{"compound": "cubic B1 C3 Hf4", "space_group": "Pm-3m", "system": "neutral C(i) defect, periodic cell with 32 atoms", "method": "r²SCAN", "largest shift of a host atom [Å]": 2.250}
{"compound": "TiAu2Al", "space_group": "Fm-3m", "system": "(110) surface, 4.5 Å film", "method": "MACE-MPA-0 (machine-learned potential)", "surface energy [J/m2]": 1.00}
{"compound": "tetragonal Cu1 Nb3", "space_group": "P4/nmm", "system": "neutral v(Nb) defect (next to 5 Cu and 4 Nb), periodic cell with 32 atoms", "method": "vdW-DF2", "density of states within about 0.4 eV of the Fermi level [states/eV per atom]": 0.978}
{"compound": "tetragonal Al3 Ni1 Pt1 Rh1", "space_group": "P4mm", "method": "SevenNet-0 (machine-learned potential)", "volume [Å³/atom]": 13.5}
{"compound": "C1 Si1 Ti3", "system": "(001)-oriented film, approximately 12 Å thick, indexed in the ordered unit cell, with Ta on the outermost Ti sites", "method": "PBEsol", "work function [eV]": 4.27}
{"compound": "rhombohedral Ag1 Ba2 I1 O6", "space_group": "R-3", "system": "Te(I) defect, 1-in-4 replacement", "method": "r²SCAN", "lattice constant a [Å]": 5.988, "lattice constant c [Å]": 14.51, "mean distance from the doped site to its 6 nearest neighbours [Å]": 1.942, "change in volume per atom [%]": -1.392}
{"compound": "monoclinic Cu1 La2 Ni1 Pd1(0 1 0)", "space_group": "P2_1/m", "system": "slab thickness = 14.5 Å", "method": "HSE06", "density of states within about 0.2 eV of the Fermi level [states/eV per atom]": 0.544}
{"compound": "hexagonal WC", "system": "La(W) defect, 1-in-18 replacement", "method": "HSE06", "remark": "doubtful: the average over energy may be far from the value at the Fermi level itself, and can even change the other way", "density of states within about 0.4 eV of the Fermi level [states/eV per atom]": 0.243}
{"compound": "tetragonal Ba2 O1 S3 Sr2", "space_group": "I4/mmm", "method": "PBEsol", "shear modulus (Hill average) [GPa]": 30.21, "Young's modulus (Hill average) [GPa]": 76.10, "highest zone-centre vibration of the computed cell [cm⁻¹]": 318.3, "Poisson's ratio (Hill average)": 0.260, "longitudinal speed of sound in a polycrystal [km/s]": 4.644, "transverse speed of sound in a polycrystal [km/s]": 2.646}
{"compound": "Li3SbNi2O6", "space_group": "C2/m", "system": "neutral Li interstitial, 36-atom cell", "method": "TASK", "net spin moment of the cell [μB]": 11, "largest spin moment on one atom [μB]": 1.624}
{"compound": "rhombohedral Ag7 Cu2(0001)", "space_group": "R-3", "system": "slab thickness = 13.6 Å", "method": "r2SCAN+rVV10", "surface energy [J/m2]": 1.16}
{"compound": "monoclinic Ge1 O8 Si1 Sr4", "space_group": "Pc", "method": "PBEsol", "formation energy [eV/atom]": -2.85}
{"compound": "laitakarite (Bi4Se3)", "system": "C(Se) defect (3-fold site), 1-in-12 replacement", "method": "rVV10", "remark": "doubtful: the moment doesn't fit the electron count, so bands are partly filled on this k-mesh", "net spin moment of the cell [μB]": 0.884, "largest spin moment on one atom [μB]": 0.193}
{"compound": "rhombohedral Ba2 O9 Ru3 Sr1", "space_group": "R-3m", "method": "PBEsol", "volume [Å³/atom]": 13.1}
{"compound": "tetragonal Al1 Ru3 Ta4(1 1 0)", "space_group": "P4/mmm", "system": "slab thickness = 6.3 Å", "method": "PBEsol", "surface energy [J/m2]": 2.32}
{"compound": "Ba2HfTe4", "space_group": "P21/m", "method": "r2SCAN+rVV10", "computed widest gap near the Fermi level [eV]": 1.728, "computed gap between filled and empty levels [eV]": 1.728}
{"compound": "rhombohedral Pb1 S1 Se1 Sn1", "space_group": "R3m", "system": "neutral S(i) defect, 32-atom cell, μi = μi(pure element)", "method": "AM05", "remark": "doubtful: it includes the strain energy of another functional's geometry", "formation energy [eV]": 1.74}
{"compound": "rhombohedral Cd1 Pb4 S3 Se2", "space_group": "R3m", "method": "SevenNet-0 (machine-learned potential)", "bulk modulus [GPa]": 51}
{"compound": "trigonal Ir3 Sc2 Zn1(10-10)", "space_group": "P-3m1", "system": "slab thickness = 11.5 Å", "method": "PET-OMat-S (machine-learned potential)", "surface energy [J/m2]": 1.93}
{"compound": "hexagonal Ge1 Ir1 Zn2(0001)", "space_group": "P6_3/mmc", "system": "slab thickness = 16.4 Å", "method": "r2SCAN+rVV10", "density of states within about 0.2 eV of the Fermi level [states/eV per atom]": 0.187}
{"compound": "tetragonal Co1 In2 Sc3", "space_group": "P4/mmm", "method": "r2SCAN+rVV10", "density of states within about 0.4 eV of the Fermi level [states/eV per atom]": 0.396, "spin polarisation near the Fermi level [%]": 4.44, "largest spin moment on one atom [μB]": 1.571}
{"compound": "monoclinic Ge4 Ti3 Zr2(0 1 0)", "space_group": "P2_1/c", "system": "slab thickness = 3.4 Å", "method": "r2SCAN+D3(BJ)-ATM", "remark": "doubtful: it includes the strain energy of another functional's geometry", "surface energy [J/m2]": 2.33}
{"compound": "monoclinic Ge2 Lu2 O7", "space_group": "C2/m", "method": "SevenNet-0 (machine-learned potential)", "elastic Debye temperature [K]": 390.6}
{"compound": "rhombohedral Cr3 Mg1 S8 V1", "space_group": "R3m", "system": "Ti(Cr) defect, 1-in-6 replacement", "method": "TM", "net spin moment of the cell [μB]": 16, "largest spin moment on one atom [μB]": 2.816}
{"compound": "rhombohedral Ba1 Ga1 Pd2(11-20)", "space_group": "R-3m", "system": "slab thickness = 8.8 Å", "method": "r²SCAN", "computed band gap [eV]": 0.00}
{"compound": "AlB2-type VB2", "space_group": "P6/mmm", "method": "rMS-RPBEl", "density of states within about 0.4 eV of the Fermi level [states/eV per atom]": 0.375}
{"compound": "Ca2Zn4AlGe3", "space_group": "P-4m2", "system": "neutral Ge vacancy (4-fold site), 40-atom cell, from the pure elements", "method": "HSE06", "remark": "doubtful: it includes the strain energy of another functional's geometry", "formation energy [eV]": 1.21}
{"compound": "tetragonal Ca1 Hf3 Pd12", "space_group": "P4/mmm", "system": "neutral v(Hf) defect (site 1 of 2), 32-atom cell, μi = μi(pure element)", "method": "PBEsol", "formation energy [eV]": 5.28}
{"compound": "orthorhombic Ba2 In4 Ir1 Pd1(0 1 0)", "space_group": "Amm2", "system": "slab thickness = 11.3 Å", "method": "r²SCAN", "computed band gap [eV]": 0.00}
{"compound": "tetragonal Cu1 Pt1", "space_group": "I4_1/amd", "method": "PBEsol", "density of states within about 0.4 eV of the Fermi level [states/eV per atom]": 0.858}
{"compound": "Ag3PSe4", "space_group": "Pmn21", "system": "(100) surface, 11.8 Å film", "method": "PBEsol", "surface energy [J/m2]": 0.28}
{"compound": "MgGeSbAs", "space_group": "I212121", "method": "mBEEF", "remark": "doubtful: it includes the strain energy of another functional's geometry", "energy of mixing from MgGeAs2 and MgGeSb2 in the I-42d structure [meV/atom]": 26.17}